Computed values

Calculations on BiInO<sub>3</sub> (bismuth indate) [R3c] (temperature: 300, mass of: In, mass: 88.9) with Boltzmann equation in r2SCAN, with In's mass set to 88.9 yield a coherence fraction κ<sub>C</sub>/(κ<sub>P</sub> + κ<sub>C</sub>) at 300 K from r2SCAN BTE calculations with one element's mass modified of 12.00 %, a four-phonon contribution to the total scattering rate of heat-carrying phonons at 300 K with one element's mass modified (BTE, r2SCAN) of 11.5 %, a κ-weighted median phonon MFP at 300 K with mass substitution on one element (Boltzmann transport, r2SCAN meta-GGA) of 40.2 nm, a r2SCAN phonon thermal conductivity in the a direction at 300 K from Boltzmann transport theory with one element's mass artificially altered of 3.88 W/(m·K), a b-axis lattice thermal conductivity at 300 K (BTE, r2SCAN) with the atomic mass of one element changed of 3.88 W/(m·K) and a r²SCAN Boltzmann transport lattice thermal conductivity κ<sub>lat</sub> along c at 300 K with an artificial mass for one element of 4.12 W/(m·K). Calculations on NiRaO<sub>3</sub> [P6<sub>3</sub>/mmc] (temperature: 300, mass of: Ra, mass: 137.3) with Boltzmann equation in r2SCAN, with Ra's mass set to 137.3 yield a coherence fraction κ<sub>C</sub>/(κ<sub>P</sub> + κ<sub>C</sub>) at 300 K from r2SCAN BTE calculations with one element's mass modified of 1.39 %, a four-phonon contribution to the total scattering rate of heat-carrying phonons at 300 K with one element's mass modified (BTE, r2SCAN) of 14.1 %, a κ-weighted median phonon MFP at 300 K with mass substitution on one element (Boltzmann transport, r2SCAN meta-GGA) of 34.2 nm, a r2SCAN phonon thermal conductivity in the a direction at 300 K from Boltzmann transport theory with one element's mass artificially altered of 4.16 W/(m·K), a b-axis lattice thermal conductivity at 300 K (BTE, r2SCAN) with the atomic mass of one element changed of 4.16 W/(m·K) and a r²SCAN Boltzmann transport lattice thermal conductivity κ<sub>lat</sub> along c at 300 K with an artificial mass for one element of 51.51 W/(m·K). With Boltzmann equation in r2SCAN+rVV10, with Li's mass set to 23, we obtain for LiSi<sub>3</sub>As<sub>3</sub> [Pbam] (temperature: 300, mass of: Li, mass: 23.0) a coherence fraction κ<sub>C</sub>/(κ<sub>P</sub> + κ<sub>C</sub>) at 300 K from r2SCAN BTE calculations with one element's mass modified of 4.66 %, a four-phonon contribution to the total scattering rate of heat-carrying phonons at 300 K with one element's mass modified (BTE, r2SCAN) of 13.8 %, a κ-weighted median phonon MFP at 300 K with mass substitution on one element (Boltzmann transport, r2SCAN meta-GGA) of 24.6 nm, a r2SCAN phonon thermal conductivity in the a direction at 300 K from Boltzmann transport theory with one element's mass artificially altered of 2.13 W/(m·K), a b-axis lattice thermal conductivity at 300 K (BTE, r2SCAN) with the atomic mass of one element changed of 1.02 W/(m·K) and a r²SCAN Boltzmann transport lattice thermal conductivity κ<sub>lat</sub> along c at 300 K with an artificial mass for one element of 8.47 W/(m·K). With Boltzmann equation in r2SCAN+rVV10, with Sn's mass set to 74.9, we obtain for SnAs (tin arsenide) [C2/m] (temperature: 300, mass of: Sn, mass: 74.9) a coherence fraction κ<sub>C</sub>/(κ<sub>P</sub> + κ<sub>C</sub>) at 300 K from r2SCAN BTE calculations with one element's mass modified of 1.00 %, a four-phonon contribution to the total scattering rate of heat-carrying phonons at 300 K with one element's mass modified (BTE, r2SCAN) of 9.0 %, a κ-weighted median phonon MFP at 300 K with mass substitution on one element (Boltzmann transport, r2SCAN meta-GGA) of 78.1 nm, a r2SCAN phonon thermal conductivity in the a direction at 300 K from Boltzmann transport theory with one element's mass artificially altered of 3.99 W/(m·K), a b-axis lattice thermal conductivity at 300 K (BTE, r2SCAN) with the atomic mass of one element changed of 17.21 W/(m·K) and a r²SCAN Boltzmann transport lattice thermal conductivity κ<sub>lat</sub> along c at 300 K with an artificial mass for one element of 5.11 W/(m·K). Calculations on CaTa2O4 [Pbcm] (temperature: 300, mass of: O, mass: 64.0) with Boltzmann equation in r2SCAN, with O's mass set to 64 yield a coherence fraction κ<sub>C</sub>/(κ<sub>P</sub> + κ<sub>C</sub>) at 300 K from r2SCAN BTE calculations with one element's mass modified of 1.89 %, a four-phonon contribution to the total scattering rate of heat-carrying phonons at 300 K with one element's mass modified (BTE, r2SCAN) of 3.2 %, a κ-weighted median phonon MFP at 300 K with mass substitution on one element (Boltzmann transport, r2SCAN meta-GGA) of 52.6 nm, a r2SCAN phonon thermal conductivity in the a direction at 300 K from Boltzmann transport theory with one element's mass artificially altered of 28.43 W/(m·K), a b-axis lattice thermal conductivity at 300 K (BTE, r2SCAN) with the atomic mass of one element changed of 6.24 W/(m·K) and a r²SCAN Boltzmann transport lattice thermal conductivity κ<sub>lat</sub> along c at 300 K with an artificial mass for one element of 28.95 W/(m·K). Calculations on Al2SiO5 [I41/amd] (temperature: 300, mass of: O, mass: 8.0) with Boltzmann equation in r2SCAN, with O's mass set to 8 yield a coherence fraction κ<sub>C</sub>/(κ<sub>P</sub> + κ<sub>C</sub>) at 300 K from r2SCAN BTE calculations with one element's mass modified of 4.07 %, a four-phonon contribution to the total scattering rate of heat-carrying phonons at 300 K with one element's mass modified (BTE, r2SCAN) of 6.6 %, a κ-weighted median phonon MFP at 300 K with mass substitution on one element (Boltzmann transport, r2SCAN meta-GGA) of 36.1 nm, a r2SCAN phonon thermal conductivity in the a direction at 300 K from Boltzmann transport theory with one element's mass artificially altered of 28.18 W/(m·K), a b-axis lattice thermal conductivity at 300 K (BTE, r2SCAN) with the atomic mass of one element changed of 28.18 W/(m·K) and a r²SCAN Boltzmann transport lattice thermal conductivity κ<sub>lat</sub> along c at 300 K with an artificial mass for one element of 10.99 W/(m·K). With Boltzmann equation in r2SCAN+rVV10, with Zn's mass set to 9, we obtain for ZnAlAsSe [R3m] (temperature: 300, grain: 20, mass of: Zn, mass: 9.0) a coherence fraction κ<sub>C</sub>/(κ<sub>P</sub> + κ<sub>C</sub>) at 300 K from r2SCAN BTE calculations with one element's mass modified of 0.25 %, a four-phonon contribution to the total scattering rate of heat-carrying phonons at 300 K with one element's mass modified (BTE, r2SCAN) of 12.2 %, a κ-weighted median phonon MFP at 300 K with mass substitution on one element (Boltzmann transport, r2SCAN meta-GGA) of 165.0 nm, a r2SCAN phonon thermal conductivity in the a direction at 300 K from Boltzmann transport theory with one element's mass artificially altered of 45.54 W/(m·K), a b-axis lattice thermal conductivity at 300 K (BTE, r2SCAN) with the atomic mass of one element changed of 45.54 W/(m·K) and a r²SCAN Boltzmann transport lattice thermal conductivity κ<sub>lat</sub> along c at 300 K with an artificial mass for one element of 44.32 W/(m·K). With Boltzmann equation in r2SCAN, with Co's mass set to 69.7, we obtain for Co2Al4O9 [P-3c1] (temperature: 300, mass of: Co, mass: 69.7) a coherence fraction κ<sub>C</sub>/(κ<sub>P</sub> + κ<sub>C</sub>) at 300 K from r2SCAN BTE calculations with one element's mass modified of 2.00 %, a four-phonon contribution to the total scattering rate of heat-carrying phonons at 300 K with one element's mass modified (BTE, r2SCAN) of 2.0 %, a κ-weighted median phonon MFP at 300 K with mass substitution on one element (Boltzmann transport, r2SCAN meta-GGA) of 103.5 nm, a r2SCAN phonon thermal conductivity in the a direction at 300 K from Boltzmann transport theory with one element's mass artificially altered of 32.16 W/(m·K), a b-axis lattice thermal conductivity at 300 K (BTE, r2SCAN) with the atomic mass of one element changed of 32.16 W/(m·K) and a r²SCAN Boltzmann transport lattice thermal conductivity κ<sub>lat</sub> along c at 300 K with an artificial mass for one element of 31.92 W/(m·K). With Boltzmann equation in r2SCAN+rVV10, with Li's mass set to 24.3, we obtain for AlLiSe2 [P-4m2] (temperature: 300, mass of: Li, mass: 24.3) a coherence fraction κ<sub>C</sub>/(κ<sub>P</sub> + κ<sub>C</sub>) at 300 K from r2SCAN BTE calculations with one element's mass modified of 0.00 %, a four-phonon contribution to the total scattering rate of heat-carrying phonons at 300 K with one element's mass modified (BTE, r2SCAN) of 15.0 %, a κ-weighted median phonon MFP at 300 K with mass substitution on one element (Boltzmann transport, r2SCAN meta-GGA) of 59.3 nm, a r2SCAN phonon thermal conductivity in the a direction at 300 K from Boltzmann transport theory with one element's mass artificially altered of 18.91 W/(m·K), a b-axis lattice thermal conductivity at 300 K (BTE, r2SCAN) with the atomic mass of one element changed of 18.91 W/(m·K) and a r²SCAN Boltzmann transport lattice thermal conductivity κ<sub>lat</sub> along c at 300 K with an artificial mass for one element of 8.13 W/(m·K). Calculations on Au<sub>3</sub>CuO<sub>6</sub> [P1] (temperature: 300, mass of: Au, mass: 63.5) with Boltzmann equation in r2SCAN, with Au's mass set to 63.5 yield a coherence fraction κ<sub>C</sub>/(κ<sub>P</sub> + κ<sub>C</sub>) at 300 K from r2SCAN BTE calculations with one element's mass modified of 0.30 %, a four-phonon contribution to the total scattering rate of heat-carrying phonons at 300 K with one element's mass modified (BTE, r2SCAN) of 3.9 %, a κ-weighted median phonon MFP at 300 K with mass substitution on one element (Boltzmann transport, r2SCAN meta-GGA) of 128.1 nm, a r2SCAN phonon thermal conductivity in the a direction at 300 K from Boltzmann transport theory with one element's mass artificially altered of 17.39 W/(m·K), a b-axis lattice thermal conductivity at 300 K (BTE, r2SCAN) with the atomic mass of one element changed of 34.64 W/(m·K) and a r²SCAN Boltzmann transport lattice thermal conductivity κ<sub>lat</sub> along c at 300 K with an artificial mass for one element of 39.20 W/(m·K). Calculations on BeP2N4 [R-3] (temperature: 300, grain: 20, mass of: Be, mass: 31.0) with Boltzmann equation in r2SCAN, with Be's mass set to 31 yield a coherence fraction κ<sub>C</sub>/(κ<sub>P</sub> + κ<sub>C</sub>) at 300 K from r2SCAN BTE calculations with one element's mass modified of 1.37 %, a four-phonon contribution to the total scattering rate of heat-carrying phonons at 300 K with one element's mass modified (BTE, r2SCAN) of 1.6 %, a κ-weighted median phonon MFP at 300 K with mass substitution on one element (Boltzmann transport, r2SCAN meta-GGA) of 310.6 nm, a r2SCAN phonon thermal conductivity in the a direction at 300 K from Boltzmann transport theory with one element's mass artificially altered of 56.39 W/(m·K), a b-axis lattice thermal conductivity at 300 K (BTE, r2SCAN) with the atomic mass of one element changed of 56.39 W/(m·K) and a r²SCAN Boltzmann transport lattice thermal conductivity κ<sub>lat</sub> along c at 300 K with an artificial mass for one element of 90.61 W/(m·K). Calculations on 3R-copper aluminum oxide (temperature: 300, mass of: Cu, mass: 6.9) with Boltzmann equation in r2SCAN, with Cu's mass set to 6.9 yield a coherence fraction κ<sub>C</sub>/(κ<sub>P</sub> + κ<sub>C</sub>) at 300 K from r2SCAN BTE calculations with one element's mass modified of 0.27 %, a four-phonon contribution to the total scattering rate of heat-carrying phonons at 300 K with one element's mass modified (BTE, r2SCAN) of 9.4 %, a κ-weighted median phonon MFP at 300 K with mass substitution on one element (Boltzmann transport, r2SCAN meta-GGA) of 80.8 nm, a r2SCAN phonon thermal conductivity in the a direction at 300 K from Boltzmann transport theory with one element's mass artificially altered of 58.41 W/(m·K), a b-axis lattice thermal conductivity at 300 K (BTE, r2SCAN) with the atomic mass of one element changed of 58.41 W/(m·K) and a r²SCAN Boltzmann transport lattice thermal conductivity κ<sub>lat</sub> along c at 300 K with an artificial mass for one element of 70.52 W/(m·K). Calculations on Mg2ZnO3 [Immm] (temperature: 300, grain: 20, mass of: Zn, mass: 24.3) with Boltzmann equation in r2SCAN, with Zn's mass set to 24.3 yield a coherence fraction κ<sub>C</sub>/(κ<sub>P</sub> + κ<sub>C</sub>) at 300 K from r2SCAN BTE calculations with one element's mass modified of 2.74 %, a four-phonon contribution to the total scattering rate of heat-carrying phonons at 300 K with one element's mass modified (BTE, r2SCAN) of 11.2 %, a κ-weighted median phonon MFP at 300 K with mass substitution on one element (Boltzmann transport, r2SCAN meta-GGA) of 44.6 nm, a r2SCAN phonon thermal conductivity in the a direction at 300 K from Boltzmann transport theory with one element's mass artificially altered of 32.64 W/(m·K), a b-axis lattice thermal conductivity at 300 K (BTE, r2SCAN) with the atomic mass of one element changed of 28.61 W/(m·K) and a r²SCAN Boltzmann transport lattice thermal conductivity κ<sub>lat</sub> along c at 300 K with an artificial mass for one element of 27.70 W/(m·K). With Boltzmann equation in r2SCAN, with Ta's mass set to 92.9, we obtain for Nb<sub>2</sub>TaNa<sub>3</sub>O<sub>6</sub> [P-6m2] (temperature: 300, mass of: Ta, mass: 92.9) a coherence fraction κ<sub>C</sub>/(κ<sub>P</sub> + κ<sub>C</sub>) at 300 K from r2SCAN BTE calculations with one element's mass modified of 0.89 %, a four-phonon contribution to the total scattering rate of heat-carrying phonons at 300 K with one element's mass modified (BTE, r2SCAN) of 6.7 %, a κ-weighted median phonon MFP at 300 K with mass substitution on one element (Boltzmann transport, r2SCAN meta-GGA) of 39.4 nm, a r2SCAN phonon thermal conductivity in the a direction at 300 K from Boltzmann transport theory with one element's mass artificially altered of 39.47 W/(m·K), a b-axis lattice thermal conductivity at 300 K (BTE, r2SCAN) with the atomic mass of one element changed of 39.47 W/(m·K) and a r²SCAN Boltzmann transport lattice thermal conductivity κ<sub>lat</sub> along c at 300 K with an artificial mass for one element of 6.08 W/(m·K). Calculations on GaBeNS [P3m1] (temperature: 300, grain: 20, mass of: N, mass: 31.0) with Boltzmann equation in r2SCAN, with N's mass set to 31 yield a coherence fraction κ<sub>C</sub>/(κ<sub>P</sub> + κ<sub>C</sub>) at 300 K from r2SCAN BTE calculations with one element's mass modified of 0.48 %, a four-phonon contribution to the total scattering rate of heat-carrying phonons at 300 K with one element's mass modified (BTE, r2SCAN) of 2.8 %, a κ-weighted median phonon MFP at 300 K with mass substitution on one element (Boltzmann transport, r2SCAN meta-GGA) of 101.7 nm, a r2SCAN phonon thermal conductivity in the a direction at 300 K from Boltzmann transport theory with one element's mass artificially altered of 63.55 W/(m·K), a b-axis lattice thermal conductivity at 300 K (BTE, r2SCAN) with the atomic mass of one element changed of 63.55 W/(m·K) and a r²SCAN Boltzmann transport lattice thermal conductivity κ<sub>lat</sub> along c at 300 K with an artificial mass for one element of 21.22 W/(m·K). With Boltzmann equation in r2SCAN, with Si's mass set to 300, we obtain for Ca2Si [Fm-3m] (temperature: 300, mass of: Si, mass: 300.0) a coherence fraction κ<sub>C</sub>/(κ<sub>P</sub> + κ<sub>C</sub>) at 300 K from r2SCAN BTE calculations with one element's mass modified of 4.74 %, a four-phonon contribution to the total scattering rate of heat-carrying phonons at 300 K with one element's mass modified (BTE, r2SCAN) of 3.8 %, a κ-weighted median phonon MFP at 300 K with mass substitution on one element (Boltzmann transport, r2SCAN meta-GGA) of 12.1 nm, a r2SCAN phonon thermal conductivity in the a direction at 300 K from Boltzmann transport theory with one element's mass artificially altered of 4.18 W/(m·K), a b-axis lattice thermal conductivity at 300 K (BTE, r2SCAN) with the atomic mass of one element changed of 4.18 W/(m·K) and a r²SCAN Boltzmann transport lattice thermal conductivity κ<sub>lat</sub> along c at 300 K with an artificial mass for one element of 4.18 W/(m·K).